trigonal C1 Hf2 N4 in P$\bar{3}$m1, (10$\bar{1}$1)-oriented surface, 5.7 Å thick
functional: HISS+SOC
ionization energy: 6.69 eV

trigonal Br6 Li2 Th1 in P$\bar{3}$1m, 2D sheet, 1 layer thick
functional: MVS
ionization energy: 8.19 eV

trigonal Al2 Mg2 Se3 Te2 in P$\bar{3}$m1, 2D sheet, 1 layer thick
functional: r²SCAN+D3(BJ)
ionization energy: 5.35 eV

Cd4SnSe5 in I4/mmm, (100) surface, 8.1 Å film
functional: HSE06
remark: doubtful: this k-mesh is coarse for a metal
ionization energy: 5.58 eV

monoclinic In1 Se2 in C2/m, 2D sheet, 1 layer thick
functional: r²SCAN+D3(BJ)
ionization energy: 5.88 eV

Cs4RuO4 in I4/m, (100) surface, 17.0 Å film
functional: HISS
remark: not the ground state
ionization energy: 3.03 eV

Hf2ZrSn2S10 in Cm, sheet, 1 layer
functional: HSE06+D3(BJ)
ionization energy: 7.27 eV

Si3C2Ge in Pmn21, (100) surface, 9.3 Å film
functional: r2SCAN
ionization energy: 5.08 eV

monoclinic Ba1 Cu1 Sc1 Se3 in P2$_{1}$/m, (0 1 0)-oriented surface, 4.0 Å thick
functional: HSE06
ionization energy: 5.74 eV

PbTi2O5 in Pmmn, (100) surface, 7.4 Å film
functional: PBEsol
ionization energy: 5.83 eV

cubic H6 Rb3 Rh1 in Fm$\bar{3}$m, (1 1 0)-oriented surface, 9.1 Å thick
functional: r²SCAN+rVV10
ionization energy: 3.81 eV

MgSnN2 in I-42d, (110) surface, 5.1 Å film
functional: TPSS
ionization energy: 4.77 eV